First-principles data

Ti2Ta2In (I4/mmm, #139) by r2SCAN meta-GGA → field gradient Vzz (Ti) -0.18 ×10²¹ V/m², field gradient's asymmetry (Ti) 0.00, quadrupole coupling size (Ti) 1.06 MHz, highest NQR line (Ti) 0.227 MHz, field gradient Vzz (Ta) 13.9 ×10²¹ V/m², field gradient's asymmetry (Ta) 0.00
NbPS6 (I41/acd, #142) by r2SCAN+rVV10 → field gradient Vzz (Nb) -5.41 ×10²¹ V/m², field gradient's asymmetry (Nb) 0.80, quadrupole coupling size (Nb) 41.9 MHz, highest NQR line (Nb) 6.60 MHz, field gradient Vzz (P) 0.72 ×10²¹ V/m², field gradient's asymmetry (P) 0.84
Zr4PdGa (P4/mcc) by r2SCAN meta-GGA → field gradient Vzz (Zr) 5.44 ×10²¹ V/m², field gradient's asymmetry (Zr) 0.62, quadrupole coupling size (Zr) 23.2 MHz, highest NQR line (Zr) 6.52 MHz, field gradient Vzz (Pd) -5.76 ×10²¹ V/m², field gradient's asymmetry (Pd) 0.00
Ca2NiPdZn (Imm2, #44) by r2SCAN meta-GGA → field gradient Vzz (Zn) 6.82 ×10²¹ V/m², field gradient's asymmetry (Zn) 0.75, quadrupole coupling size (Zn) 20.1 MHz, highest NQR line (Zn) 5.55 MHz
NiIr (Pnma, #62) by r2SCAN meta-GGA → field gradient Vzz (Ni) 1.14 ×10²¹ V/m², field gradient's asymmetry (Ni) 0.33, quadrupole coupling size (Ni) 4.48 MHz, highest NQR line (Ni) 2.28 MHz
Sr4IrSn (C2/c) by r2SCAN meta-GGA → field gradient Vzz (Sn) 14.9 ×10²¹ V/m², field gradient's asymmetry (Sn) 0.19
Al(SeO4)F (C2/c) by r2SCAN meta-GGA → field gradient Vzz (Al) -0.74 ×10²¹ V/m², field gradient's asymmetry (Al) 0.39, quadrupole coupling size (Al) 2.64 MHz, highest NQR line (Al) 0.769 MHz, field gradient Vzz (Se) 1.59 ×10²¹ V/m², field gradient's asymmetry (Se) 0.65
HfNb3Al2C2 (P3m1, #156) by r2SCAN meta-GGA → field gradient Vzz (Hf) 13.2 ×10²¹ V/m², field gradient's asymmetry (Hf) 0.00, quadrupole coupling size (Hf) 1076 MHz, highest NQR line (Hf) 231 MHz
ZrIr6Ga5 (Cmmm, #65) by r2SCAN meta-GGA → field gradient Vzz (Zr) -2.90 ×10²¹ V/m², field gradient's asymmetry (Zr) 0.56, quadrupole coupling size (Zr) 12.4 MHz, highest NQR line (Zr) 3.52 MHz
SnGeSe4 (P-42c, #112) by r2SCAN+rVV10 → field gradient Vzz (Sn) 3.85 ×10²¹ V/m², field gradient's asymmetry (Sn) 0.00, field gradient Vzz (Ge) 1.29 ×10²¹ V/m², field gradient's asymmetry (Ge) 0.39, quadrupole coupling size (Ge) 6.11 MHz, highest NQR line (Ge) 1.01 MHz
KCaMnBr5 (C2/c, #15) by r2SCAN+U+rVV10 → field gradient Vzz (K) 1.88 ×10²¹ V/m², field gradient's asymmetry (K) 0.01, quadrupole coupling size (K) 2.74 MHz, highest NQR line (K) 1.37 MHz, field gradient Vzz (Ca) -2.32 ×10²¹ V/m², field gradient's asymmetry (Ca) 0.21
indium manganite (P63cm, #185) by r2SCAN+U → field gradient Vzz (Mn) 4.94 ×10²¹ V/m², field gradient's asymmetry (Mn) 0.04, quadrupole coupling size (Mn) 39.4 MHz, highest NQR line (Mn) 11.8 MHz